Calculations on the band of the Hf-F stretch of F bonded to three Hf (mixed with the skeletal bend at Hf bonded to five F and four O; skeletal bend at Hf bonded to four F and three O; 5 modes per cell) on fluorinated monoclinic HfO2(-111), with 18.3 F per nm² (lateral cell size 1.3 nm²) with GGA-PBEsol (remark: not checked against measurements; less sure, as it couples to atoms that were held) yield an infrared intensity (per cell, field normal to the surface) of 8.5 km/mol.
Calculations on the band of the N-H stretch of hydrogen-bonded NH bonded to three Al (one mode per cell) at the reacting site after the step N-H* + SiMe3(NMe2) → N-SiMe3* + HNMe2 on NH2/H-terminated AlN(10-10) (one NH2 on each surface Al, one H on each surface N) (lateral cell size 0.9 nm²) with rev-vdW-DF2 (remark: the product may have lower forms) yield a harmonic wavenumber of 3094 cm-1.
With transition-state theory with Eckart tunneling on ωB97M-V//ωB97X-D3(BJ), we obtain for the bimolecular gas-phase exchange HfF4 + Al(C2H5)3 → Hf(C2H5)F3 + Al(C2H5)2F (remark: not checked against measurements; one step's saddle wasn't found in DFT; overstated, as the saddle lies below the reactants; the pair may be trapped as a complex) a log10 of the reaction probability per collision (100 °C, high-pressure limit) of -0.3, a log10 of the reaction probability per collision (200 °C, high-pressure limit) of -0.3, a log10 of the reaction probability per collision (300 °C, high-pressure limit) of -0.8 and a log10 of the reaction probability per collision (400 °C, high-pressure limit) of -1.4.
Calculations on gaseous IrBr2 (name: iridium dibromide) with ωB97X-D3(BJ) yield a Ir-Br distance (center to ligand) of 2.317 Å and a Br-Ir-Br angle of 180 degrees.
With HSE06 + Boltzmann transport with a constant mean free path, we obtain for Lu3Ge4 (Cmcm) (crystal structure from r²SCAN, cell edges a, b, c in order of increasing length) (remark: the same calculation in r2SCAN missed its lab check) an ordinary weak-field Hall coefficient at 295 K (negative if electron-like) (field along a) of 1.79 ×10⁻¹⁰ m³/C, an ordinary weak-field Hall coefficient at 295 K (negative if electron-like) (field along b) of 10.5 ×10⁻¹⁰ m³/C, an ordinary weak-field Hall coefficient at 295 K (negative if electron-like) (field along c) of 6.11 ×10⁻¹⁰ m³/C and an ordinary weak-field Hall coefficient at 295 K (negative if electron-like) (averaged over directions) of 6.13 ×10⁻¹⁰ m³/C.
With HSE06 on r²SCAN geometries, we obtain for a Ga atom (neighbours O at 1.88, 1.89 and 1.93 Å; nearest metal Zn at 2.98 Å; 1.85 Å from the defect) with the most spin in its sphere at an O vacancy (charge +1; the missing O was bonded to 1 In and 3 Ga; nearest metals Ga at 1.8 Å, Ga at 2.1 Å, Ga at 2.5 Å, In at 2.5 Å and Ga at 3.2 Å) in amorphous oxide with a metal composition of In:Ga:Zn = 1:4:1 (remark: a learned potential made the glass; this form is never the stable one in HSE06) a net s spin on the atom (in its PAW sphere) of 0.178 electrons, a net p spin on the atom (in its PAW sphere) of 0.133 electrons and a net d spin on the atom (in its PAW sphere) of 0.003 electrons.
Calculations on the model's 3 Hf atoms bonded to five O, one Al and one Ti in the amorphous HfO2 in a stack of non-crystalline HfO2 confined between the (001) faces of two Ti3AlC electrodes with PBEsol on r²SCAN geometries (remark: atoms' shifts narrowly missed their lab check; one small model of the interface; the stack's own moments are left out; the shift's zero is unsure by a few tenths of an eV; the frozen core made Hf's shifts 21% too large in test molecules) yield a mean initial-state Hf 4f binding-energy shift (relative to the mean line 3 to 5.5 Å from the metal in the amorphous HfO2) of -0.97 eV, a lowest initial-state Hf 4f binding-energy shift (relative to the mean line 3 to 5.5 Å from the metal in the amorphous HfO2) of -1.25 eV and a highest initial-state Hf 4f binding-energy shift (relative to the mean line 3 to 5.5 Å from the metal in the amorphous HfO2) of -0.72 eV.
Calculations on a surface Zn atom (bonded to 3 O, and to Cl of the adsorbate; 0.1 Å below the adsorbate-free surface's top heavy atom) beside the adsorbed product of the step MoO2Cl2 → MoO2Cl* + Cl* on clean wurtzite ZnO(10-10) (at a coverage of 0.75/nm²) with r²SCAN ΔSCF on r²SCAN+rVV10 geometries (remark: its lab check passed, but had no case like this; its calibration, in a metal, may not carry over; the product may have lower forms) yield a core-level Zn 2p3/2 binding energy (from the vacuum level of the adsorbate-free surface, calibrated to one measured line) of 1026.37 eV.
With HSE06-D3(BJ)//r²SCAN+rVV10, we obtain for the reaction GaCl2* + F* + HCl(g) → GaCl3* + HF(g) at a top Ga atom (originally bonded to 5 F) on non-crystalline GaF3 (lateral cell area of 1.39 nm²) (remark: not checked against measurements; a state may be metastable; one site of one small amorphous model) a reaction energy of the ligand's uptake of 0.00 eV.
Calculations on the initial uptake of bis(ethylcyclopentadienyl)ruthenium after the inhibitor 3-hexyne (100 Pa; a full layer wherever it stays) on bare Ru(0001) vs. methylated amorphous SiO2 standing in for SiOCH, σ(Si-CH3) = 2.8 nm⁻², σ(OH) = 1.4 nm⁻² (precursor supplied at 10 Pa) with transition-state theory on rev-vdW-DF2//r²SCAN+rVV10 (no better than guessing on published processes) (remark: this method missed its lab check on sticking probabilities; first steps on ideal surfaces, not a film's selectivity; one patch of a glass that a learned potential made; the limits are for a further step that takes 1 s or no time; the slab may have a lower form; this approach missed its lab check on selectivity; uptake on Ru(0001) is rough; uptake on SiOCH may be too high) yield a lower limit of log10 of the uptake rate on Ru(0001) over that on SiOCH (150 °C) of -0.8 and a upper limit of log10 of the uptake rate on Ru(0001) over that on SiOCH (150 °C) of 2.2.
Calculations on the etch step (*O)3SiH + H2O(g) → (*O)3Si(OH) + H2(g) (H2O replacing H) on OH-terminated SiO2(101) (α-cristobalite, single silanols, 4.9 OH nm⁻²) (periodic slab with a lateral area of 1.63 nm²) with transition-state theory on HSE06-D3(BJ)//r²SCAN+rVV10 with a CCSD(T) cluster correction (remark: r2SCAN+rVV10 missed its lab check on barriers) yield a log10 of the rate of crossing the barrier in s⁻¹ (from the gas at 1 Torr, per free site, 250 °C) of -11.6, a log10 of the rate of crossing the barrier in s⁻¹ (from the gas at 1 Torr, per free site, 600 °C) of -6.2, a log10 of the rate constant of crossing the barrier in s⁻¹ (from the adsorbed state, 25 °C) of -21.9, a log10 of the rate constant of crossing the barrier in s⁻¹ (from the adsorbed state, 250 °C) of -7.2 and a log10 of the rate constant of crossing the barrier in s⁻¹ (from the adsorbed state, 600 °C) of 0.6.
Calculations on Si on Ga's site in zinc-blende GaSb (F-43m) (charge +1) with r²SCAN yield an on-site force constant of Si (in any direction) of 9.6 eV/Å².